Computed values

r2SCAN predicts that the (101) surface of YRh4ZnIn2 (P4/mmm) (ending in Rh over 2 In) has a work function of 4.6 eV.
r2SCAN on a learned potential's paths predicts that Ge migration by the interstitial mechanism in NiPdGe (P4/nmm) (path: the easiest) has a migration barrier of 0.94 eV.
r2SCAN gives DyFe₂SiC (Cmcm, orthorhombic) a nearest neighbours (Fe–C) of 1.82 Å, a nearest neighbours (Fe–Si) of 2.37 Å and a nearest neighbours (Dy–C) of 2.56 Å.
r2SCAN+rVV10 with HSE06 band edges predicts that tellurium on the molybdenum site in 2H-MoTe₂ has a unpaired electrons (charge +1) of 1, a unpaired electrons (charge 0) of 0.00 and a unpaired electrons (charge -1) of 1.
r2SCAN predicts that CaGa₄O₇ (100) (C2/c, monoclinic) (terminated by half a layer of CaO over 2 O) has a calculated gap at face of 3.22 eV.
r2SCAN+rVV10 gives BeBr₂ (110) (Ibam, orthorhombic) (terminated by Br over Br and 2 Be) a surface energy of 0.1 J/m².
r2SCAN predicts that the (10-1) surface of Rb3NaTiO4 (P21/c) (ending in Na over Rb) has a surface energy of 0.6 J/m².
r2SCAN predicts that ThCr2Si2-type BaRh₂As₂ (103) (terminated by Rh over As) has an outer atoms move out from slab middle (Rh) of -0.35 Å.
r2SCAN with HSE06 band edges gives a vacant oxygen site in LuBiO₃ (C2/c, monoclinic) (site 8f at 0.15 0.04 0.83, in the growth that favours it most) (remark: further charges may be stable) a formation energy with Fermi level at valence band top (charge +2) of -3.40 eV, a formation energy with Fermi level at valence band top (charge +1) of -0.35 eV, a formation energy with Fermi level at valence band top (charge 0) of 2.43 eV, a formation energy with Fermi level at valence band top (charge -1) of 5.96 eV and a formation energy with Fermi level at valence band top (charge -2) of 9.03 eV.
HSE06 on a learned potential's paths gives Ge migration by the vacancy mechanism in GeAs2Te4 (R-3m) (charge: 2, path: the easiest) a migration barrier of 1.79 eV.
r2SCAN with HSE06 band edges gives S vacancy in CuMg2InS4 (I-42m) (in the growth that favours it most) a formation energy with Fermi level at valence band top (charge +2) of 0.67 eV, a formation energy with Fermi level at valence band top (charge +1) of 2.28 eV, a formation energy with Fermi level at valence band top (charge 0) of 2.00 eV, a formation energy with Fermi level at valence band top (charge -1) of 5.05 eV and a formation energy with Fermi level at valence band top (charge -2) of 6.66 eV.
r2SCAN+rVV10 predicts that AgGaTeSe (111̄) (Cc, monoclinic) (terminated by Ag over Se and, on the other side, terminated by Te over Ga) has a mean surface energy of 0.45 J/m² and a mean tensile surface stress averaged over directions of 0.1 N/m.